Computed values

Formula & Space group & Method & in-plane electron effective mass m*_ab [m_e] & m_e*[001] [m_e] \\
\hline
FeBO3 & P63/mmc & r2SCAN+U & 8.0 & 36 \\